Computed values

Crystal; Symmetry; System; Functional; Result
La5Si3O13; P63/m; (11-20) surface; r2SCAN meta-GGA; surface energy per unit area 0.8 J/m²
Co-Ga compound Co5Ga; C2/m; boron interstitial; r2SCAN meta-GGA; "single-atom boron binding energy in the host -0.68 eV; lattice volume expansion due to a single boron interstitial 4.4 Å3; ΔM_tot of the cell on adding one B atom -2.26 μ_B"
In2AlSb3 (indium aluminum antimonide); I-4m2; hydrogen interstitial; r2SCAN+rVV10, against HSE06's band edges; "energy separation between the deepest defect level and the nearest band edge 0.36 eV; donor ionization energy 0.57 eV; acceptor level above the VBM 0.36 eV; formation energy of interstitial H⁺ with the Fermi level at the valence band maximum 1.48 eV"
Ho2Te3 (holmium telluride); Fddd; (001)-oriented surface; r2SCAN+rVV10; surface energy per unit area 0.6 J/m²